formula	space group	theory	bulk modulus B0 [GPa]
ordered Ba0.5Sr0.5CaOSe	P3m1, no. 156	MACE-MPA-0 (machine-learned potential)	43